r2SCAN molecular dynamics predicts that the tungsten recoil atom in WS2 (tungsten disulfide) (2H, PKA with 6 S neighbours, 150 atoms, T = 0 K, r2SCAN+rVV10 lattice, direction [1 -0.71 -0.29 -0.73], 24° from the closest bond vector, passing 1.0 Å from the S atom 2.2 Å ahead) (remark: not checked against measurements) has a stored energy E_stored of the relaxed displacement damage from a primary knock-on atom of 18.8 eV of 9.56 eV and a stored energy E_stored of the relaxed displacement damage from a primary knock-on atom of 20.6 eV of 9.53 eV.

RPBE on r2SCAN geometries predicts that a recoiling N atom in Si2N2O (sinoite structure, axes c < b < a, bonded to 3 Si, 200-atom cell at 0 K, kicked along [0.24 -0.08 -1], 35° from pointing at a bonded neighbour, on a line that passes 1.0 Å from the Si atom 1.4 Å ahead, one trajectory after a recoil of 20.6 eV) (remark: not checked against measurements) has a total formation energy of the relaxed residual defects of 2.11 eV.